(10-1)-oriented CuGeF6 surface in No. 2, outermost layer F, subsurface 2 F, from the bulk band edges by HSE06 => ionisation energy 10.24 eV
(001)-oriented barium tetrafluoroborate surface in No. 12, outermost layer 2 F, subsurface B, from the bulk band edges by HSE06 => ionisation energy 11.51 eV
(100)-oriented double perovskite Ba2MgTeO6 surface, outermost layer MgTeO4, subsurface O, from the bulk band edges by HSE06 => ionisation energy 7.12 eV
Rb2VO(P2O7) in P212121, (001) surface, ending in O over O and O, from the bulk band edges by r2SCAN+U => ionisation energy 5.49 eV